Calculated properties

Calculations on ordered Hf0.8Zr0.2Se2 [No. 12] with DFT-r2SCAN (remark: doubtful: it includes the strain energy of another functional's geometry) yield a ΔH_f of -1.6 eV per atom. With PBE+D3, we obtain for the (001) surface of BeO [P42/mnm] (4.0 Å film) an ionization potential of 6.7 eV. With SevenNet-l3i5+D3(BJ) (machine-learned potential), we obtain for YInAl2O6 [No. 146] a mean atomic volume of 11 Å3/atom. Calculations on Sb2Ge2Se5 [P-3m1] with DFT (LDA) yield a ΔH_f of -0.2 eV per atom. Calculations on the (100) surface of Al2PAs [P-4m2] (17.9 Å film) with PBE+D3 yield an ionization potential of 5.4 eV. Calculations on a neutral N-site vacancy (site 2 of 4) in ordered Ge1.5Sn1.5N4 [No. 5] (28-atom cell, from the pure elements) with PET-OMat-S+D3(BJ) (machine-learned potential) yield an E_form of 1.1 eV. With DFT-PBEsol, we obtain for a P-on-Te substitution (site 2 of 3) in PtSTe [No. 8] (1 in 12) an energy of substitution of 0.0 eV. Calculations on a neutral O-site vacancy (site 3 of 5) in SiO2 (silicon(IV) oxide) [No. 5] (24-atom cell, O-rich) with PBE+D3 (remark: doubtful: it includes the strain energy of another functional's geometry) yield an E_form of 5.6 eV. Calculations on a Sb-on-Se substitution in PtSe [No. 131] (1 in 16) with optB88-vdW yield a density of electronic states g(E) within roughly 0.4 eV on either side of the Fermi level of 0.439 states/eV per atom. With PBE+D3(BJ), we obtain for Zn substituting for Ga (next to 1 Ga and 3 S) in GaAlSeS [P3m1] (1 in 8) (remark: doubtful: the moment doesn't fit the electron count, so bands are partly filled on this k-mesh) a cell spin magnetic moment of 0.555 μB and a maximum local spin moment of 0.028 μB. Calculations on the (100) face of LiSc [No. 129] (4.8 Å film) with DFT-PBEsol yield a density of electronic states g(E) within roughly 0.2 eV on either side of the Fermi level of 1.200 states/eV per atom. Calculations on ordered Sn0.5Si0.5O2 [No. 113] with DFT (LDA) yield a calculated direct band gap of 1.982 eV.